Simulation summary

diamond cubic silicon, interstitial Al atom, spin state with total moment 1 μB for defect charge +2 and 0 μB for defect charge +1 | HISS (remark: such values missed their lab check) | vertical transition energy for radiative electron capture, initial charge state +2 1.00 eV | vertical optical transition energy for electron ionization at q = +1 1.02 eV | vertical optical emission energy, defect to valence band, charge +1 before capture 0.40 eV | Franck-Condon photoionization energy for hole release from charge +2 0.42 eV
2H-aluminum nitride, Ge at the N position, spin state with total moment 1 μB for defect charge 0 and 0 μB for defect charge -1 | DD-r²SCAN (remark: such values missed their lab check) | vertical transition energy for radiative electron capture, initial charge state 0 2.43 eV | vertical optical transition energy for electron ionization at q = -1 3.90 eV | vertical optical emission energy, defect to valence band, charge -1 before capture 2.75 eV | Franck-Condon photoionization energy for hole release from charge 0 4.22 eV
β-gallium oxide (C2/m, no. 12), Cr at the Ga position, gallium site having 6 oxygen neighbours, mean distance 2.00 Å, excess of spin-up over spin-down worth 2 μB at charge +1 and 3 μB at charge 0 | DD-r²SCAN (remark: such values missed their lab check) | vertical transition energy for radiative electron capture, initial charge state +1 3.00 eV | vertical optical transition energy for electron ionization at q = 0 5.05 eV
baddeleyite-type hafnium oxide, defect pair of the O vacancy and La at the Hf position, oxygen site having 3 hafnium neighbours, mean distance 2.08 Å, excess of spin-up over spin-down worth 0 μB at charge +1 and 1 μB at charge 0 | r2SCAN meta-GGA (remark: the host also self-traps holes; such energies were too low in their lab check) | vertical optical emission energy, defect to valence band, charge 0 before capture 2.01 eV | Franck-Condon photoionization energy for hole release from charge +1 4.35 eV